Formula  Space group  Method  Result
Y₂Rh₄InGe₃  P4̄m2  r²SCAN  elastic stiffness C11 165 GPa; elastic stiffness C12 133 GPa; elastic stiffness C13 131 GPa; elastic stiffness C33 180 GPa; elastic stiffness C44 38.6 GPa; elastic stiffness C66 61.7 GPa
Ti₄InC₂Bi  P6̄m2  r²SCAN  elastic stiffness C11 261 GPa; elastic stiffness C12 97.7 GPa; elastic stiffness C13 57.1 GPa; elastic stiffness C33 231 GPa; elastic stiffness C44 75.3 GPa
B-type Ho₂Si₂O₇  -  r²SCAN  elastic stiffness C11 260 GPa; elastic stiffness C12 85.0 GPa; elastic stiffness C13 115 GPa; elastic stiffness C22 282 GPa; elastic stiffness C23 68.3 GPa; elastic stiffness C33 221 GPa
In₄Se₃S₂  C2/m  r²SCAN+rVV10  elastic stiffness C44 27.9 GPa; elastic stiffness C55 21.2 GPa; elastic stiffness C66 33.4 GPa; elastic stiffness C15 -0.8 GPa; elastic stiffness C25 0.1 GPa; elastic stiffness C35 6.6 GPa
La₅Pt₂O₁₂  C2/m  r²SCAN  elastic stiffness C11 244 GPa; elastic stiffness C12 95.4 GPa; elastic stiffness C13 103 GPa; elastic stiffness C22 247 GPa; elastic stiffness C23 87.4 GPa; elastic stiffness C33 185 GPa
Sc₈MnZn₂  C2/m  r²SCAN  elastic stiffness C46 -1.1 GPa
VRhSi  Pnma  r²SCAN  elastic stiffness C11 244 GPa; elastic stiffness C12 150 GPa; elastic stiffness C13 138 GPa; elastic stiffness C22 274 GPa; elastic stiffness C23 123 GPa; elastic stiffness C33 370 GPa
quadruple perovskite TmCu₃Fe₄O₁₂  Im3̄  r²SCAN+U  elastic stiffness C11 343 GPa; elastic stiffness C12 148 GPa; elastic stiffness C44 104 GPa